reaction Rh(EtCp)(CO)2* + O* → Rh(cyclo[C(CHCH3)CHCHCHCH])(CO)2* + OH* on Rh(111) / r2SCAN+rVV10//rev-vdW-DF2 (remark: this method puts whole depositions too far uphill; a ligand is bound by another atom than usual; the slab's lower magnetic state isn't used) / reaction energy (each species adsorbed separately) -0.79 eV
loss of one H atom from adsorbed SiH4 to the Mo(110) surface, leaving SiH3* and H*, at a (CH3)3CN precoverage of 2.9 per nm², periodic surface cell of 1.75 square nanometres / RPBE//rev-vdW-DF2 (remark: not checked against measurements; it may split as it lands; an adsorbed state may be short-lived) / reaction energy (each species adsorbed separately) -0.50 eV
amorphous HfO2 with 6.7 OH per nm², reaction O-H* + Hf(OtBu)4 → O-Hf(OtBu)3* + tBuOH (Hf(OtBu)4 = tetrakis(tert-butoxo)hafnium) at a full inhibitor layer of trimethoxy(propyl)silane (bound by Si(nPr)(OMe)3 + H* → SiC5H13O2* + CH4O; 2.5 per nm²), less one molecule per cell,, 1.19 nm² cell / r2SCAN+rVV10 (remark: not checked against measurements; one patch of a glass that a learned potential made) / reaction energy (from the separated reactants to the adsorbed products) -0.51 eV / reaction energy (from the separated reactants to the separated products) 0.11 eV
SiH3F_ads → SiH2F_ads + H_ads on silicon-terminated NbSi2(10-12) / RPBE//rev-vdW-DF2 (remark: not checked against measurements) / reaction energy (each species adsorbed separately) -0.35 eV
Si44N62H26 model of a-SiN:H with 20% hydrogen content, reaction Si-N + NH3 → Si-NH2 + H-N of one molecule with one Si-N bond, lowest identified by screening such bonds / r2SCAN on r2SCAN+rVV10 geometries (remark: the same calculation in r2SCAN+rVV10 missed its lab check on reaction energies; the glass is a bond-switching model; includes a lasting rearrangement of the glass) / reaction energy (from the free gas and the empty glass, negative if favourable) -0.78 eV
loss of one F atom from adsorbed SiFCH₃ to the surface, forming SiCH₃* and F*, on Si-terminated NiSi₂(111) / RPBE//rev-vdW-DF2 (remark: not checked against measurements) / reaction energy (each species adsorbed separately) -0.32 eV
Ru(0001) (clean surface), reaction MoCl5 → MoCl5* (between the inhibitors) at a full inhibitor layer of butanal (bound by butanal → C4H7O* + ½ H2; 3.8 per nm²), 1.57 nm² periodic slab model / r2SCAN+rVV10 (remark: not checked against measurements) / reaction energy (from the separated reactants to the adsorbed products) -2.28 eV
Ir(CO)2* → Ir(CO)* + CO* on Si-terminated IrSi(011) (b < a < c) / rev-vdW-DF2 (remark: this method puts whole depositions too far uphill) / reaction energy (each species adsorbed separately) 0.51 eV
the reaction SiH3Cl* → SiH3* + Cl* on Si-terminated PtSi(011) (axes b < a < c) / optB88-vdW//rev-vdW-DF2 (remark: not checked against measurements) / reaction energy (each species adsorbed separately) -1.31 eV
surface step TiF4* + AlH2* → AlH2F* + TiF3* on the aluminum-terminated (110) face of Al3Ti / RPBE//rev-vdW-DF2 (remark: this method puts whole depositions too far uphill) / reaction energy (each species adsorbed separately) 0.35 eV
amorphous Al2O3 surface with an OH density of 7.2 nm⁻², reaction OH* + BuCCH → C6H9* + H2O (BuCCH = 1-hexyne), 1.11 nm² periodic slab model / rev-vdW-DF2//r2SCAN+rVV10 (remark: not checked against measurements; one patch of a glass that a learned potential made; the slab has a lower form) / reaction energy (from the separated reactants to the adsorbed products) 0.36 eV / reaction energy (from the separated reactants to the separated products) 1.39 eV / reaction energy (from the separated reactants to the separated products, with the surface annealed) 1.15 eV / desorption energy of the gaseous product 1.03 eV
bare IrO2(110) surface, etch step NF3(g) → F (on 1 Ir) + NF2 (on 1 Ir) (NF3 breaking its N-F bond), in-plane supercell area: 1.20 nm2 / rev-vdW-DF2//r2SCAN+rVV10 (remark: not checked against measurements; a structure isn't fully relaxed; its electronic state is in doubt) / reaction energy (from the separated reactants to the product) -3.24 eV